First-principles data

Calculations on AgAl$_{6}$CuNi$_{2}$ in No. 156 with PBEsol (remark: without LO-TO splitting) yield a highest zone-center phonon frequency of 381 cm⁻¹. Calculations on S$_{4}$ScY$_{4}$ in No. 87 with PET-MAD-S 1.6 (machine-learned potential) (remark: without LO-TO splitting) yield a highest zone-center phonon frequency of 305 cm⁻¹. With MACE-MPA-0+D3(BJ) (machine-learned potential), we obtain for AuBa$_{2}$N in No. 166 (remark: without LO-TO splitting) a highest zone-center phonon frequency of 285 cm⁻¹. Calculations on BaInPd in No. 189 with PBEsol (remark: without LO-TO splitting) yield a highest zone-center phonon frequency of 135 cm⁻¹. Calculations on Cu$_{3}$Pt$_{4}$W in No. 139 with EAM (force field) (remark: without LO-TO splitting) yield a highest zone-center phonon frequency of 216 cm⁻¹. Calculations on CuNiRu$_{2}$ in No. 123 with PBEsol (remark: without LO-TO splitting) yield a highest zone-center phonon frequency of 252 cm⁻¹. With MACE-MPA-0 (machine-learned potential), we obtain for CoPt2Cu4 in Immm (remark: without LO-TO splitting) a highest zone-center phonon frequency of 216 cm⁻¹. Calculations on Au$_{2}$Ca$_{2}$GaMg$_{3}$ in No. 8 with PBEsol (remark: without LO-TO splitting) yield a highest zone-center phonon frequency of 267 cm⁻¹. With PBEsol, we obtain for Cd$_{2}$Mg$_{2}$S$_{3}$Te in No. 160 (remark: without LO-TO splitting) a highest zone-center phonon frequency of 372 cm⁻¹. With MACE-MPA-0 (machine-learned potential), we obtain for TiCrAlC in P-6m2 (remark: without LO-TO splitting) a highest zone-center phonon frequency of 578 cm⁻¹. With r2SCAN, we obtain for MnRh3Pt in P21/m (remark: not the ground state; without LO-TO splitting) a highest zone-center phonon frequency of 237 cm⁻¹. Calculations on MgSbZr in No. 129 with SevenNet-0 (machine-learned potential) (remark: without LO-TO splitting) yield a highest zone-center phonon frequency of 229 cm⁻¹.